Benchmark for MgCrSi2O6 (C2/c)

### Bulk modulus
| source | value | notes |
|---|---|---|
| r²SCAN+U | 110 GPa | calculated |
| expt. | 133 GPa | clinopyroxene HP-C2/c, high-pressure phase |